{"compound": "bare (101)-oriented anatase TiO2 substrate", "system": "ordered monolayer of the thiol C7H8S (R-SH → RS* + H*, R = benzyl, H* on a surface anion), 3.45 molecules/nm², 2 per cell", "method": "rev-vdW-DF2", "remark": "this kind of calculation missed its lab check; protons moved, so the layer isn't quite the equation's product", "monolayer thickness (from the uncoated surface's top atom to the molecules', not counting H) [Å]": 5.7}
{"compound": "pristine Cu(100)", "system": "ordered monolayer of the phosphonic acid C6H6F9O3P (R-PO(OH)2 → RPO3H* + ½ H2, R = 1H,1H,2H,2H-perfluorohexyl), 2.25 molecules/nm², 1 per cell", "method": "rev-vdW-DF2", "remark": "this kind of calculation missed its lab check", "monolayer thickness (from the uncoated surface's top atom to the molecules', not counting H) [Å]": 8.3}
{"compound": "pristine Ag(111)", "system": "ordered monolayer of the carboxylic acid C7H6O2 (R-COOH → RCOO* + ½ H2, R = phenyl), 4.63 molecules/nm², 2 per cell", "method": "rev-vdW-DF2", "remark": "this kind of calculation missed its lab check", "monolayer thickness (from the uncoated surface's top atom to the molecules', not counting H) [Å]": 6.8}
{"compound": "pristine Ta(110)", "system": "ordered monolayer of the sulfonic acid C18H38O3S (R-SO3H → RSO3* + ½ H2, R = octadecyl), 5.21 molecules/nm², 2 per cell", "method": "rev-vdW-DF2", "remark": "this kind of calculation missed its lab check", "monolayer thickness (from the uncoated surface's top atom to the molecules', not counting H) [Å]": 24.0}
{"compound": "bare θ-TaN(0001), ending in Ta", "system": "ordered monolayer of the carboxylic acid C5H10O2 (R-COOH → RCOO* + ½ H2, R = butyl), 3.84 molecules per nm², 2 per cell", "method": "rev-vdW-DF2", "remark": "this kind of calculation missed its lab check; a carboxylate has bent over, and binds through its carbon too", "monolayer thickness (from the uncoated surface's top atom to the molecules', not counting H) [Å]": 5.7}
{"compound": "pristine (100) face of MgO", "system": "ordered monolayer of the amine C12H27N (R-NH2 → RNH2*, R = dodecyl), 4.55 molecules/nm², 2 per cell", "method": "rev-vdW-DF2", "remark": "this kind of calculation missed its lab check", "monolayer thickness (from the uncoated surface's top atom to the molecules', not counting H) [Å]": 14.1}
{"compound": "bare AlN(10-10)", "system": "ordered monolayer of the alcohol C18H38O (R-OH → RO* + H*, R = octadecyl, H* on a surface anion), 2.59 molecules per nm², 2 per cell", "method": "rev-vdW-DF2", "remark": "this kind of calculation missed its lab check", "monolayer thickness (from the uncoated surface's top atom to the molecules', not counting H) [Å]": 12.1}
{"compound": "α-Al2O3(0001) (hydroxylated, 15.3 μ-OH/nm²)", "system": "ordered monolayer of the aminosilane C10H16F9NSi (O-H* + R-SiMe2(NMe2) → O-SiMe2R* + HNMe2, R = 1H,1H,2H,2H-perfluorohexyl), 2.04 molecules/nm², 2 per cell", "method": "rev-vdW-DF2", "remark": "this kind of calculation missed its lab check", "monolayer thickness (from the uncoated surface's top atom to the molecules', not counting H) [Å]": 8.3}
{"compound": "pristine W(110)", "system": "ordered monolayer of the carboxylic acid C12H22O2 (R-COOH → RCOO* + ½ H2, R = undec-10-enyl), 4.04 molecules/nm², 2 per cell", "method": "rev-vdW-DF2", "remark": "this kind of calculation missed its lab check; a carboxylate has bent over, and binds through its carbon too", "monolayer thickness (from the uncoated surface's top atom to the molecules', not counting H) [Å]": 12.5}
{"compound": "bare Al(111)", "system": "ordered monolayer of the carboxylic acid C12H24O2 (R-COOH → RCOO* + ½ H2, R = undecyl), 4.84 molecules per nm², 1 per cell", "method": "rev-vdW-DF2", "remark": "this kind of calculation missed its lab check", "monolayer thickness (from the uncoated surface's top atom to the molecules', not counting H) [Å]": 14.6}
{"compound": "bare CoSi2(111), ending in a Si-Co-Si trilayer", "system": "ordered monolayer of the carboxylic acid C11H5F17O2 (R-COOH → RCOO* + ½ H2, R = 1H,1H,2H,2H-perfluorodecyl), 3.28 molecules/nm², 2 per cell", "method": "rev-vdW-DF2", "remark": "this kind of calculation missed its lab check", "monolayer thickness (from the uncoated surface's top atom to the molecules', not counting H) [Å]": 14.4}
{"compound": "bare GaN(10-10)", "system": "ordered monolayer of the sulfonic acid C18H38O3S (R-SO3H → RSO3* + H*, R = octadecyl, H* on a surface anion), 4.06 molecules per nm², 2 per cell", "method": "rev-vdW-DF2", "remark": "this kind of calculation missed its lab check", "monolayer thickness (from the uncoated surface's top atom to the molecules', not counting H) [Å]": 19.1}